Calculated properties

DFT (r2SCAN) run on IrO2 (P42/mnm), N migration by the interstitial mechanism, at rest N takes a site of O and pushes that atom out, at the highest saddle for diffusion in three dimensions, N next to 2 O and 2 Ir finished: shortest N-O distance = 1.78 Å, shortest N-Ir distance = 1.95 Å, distance of N from the nearest ideal O site = 1.28 Å, length of N's hop = 2.32 Å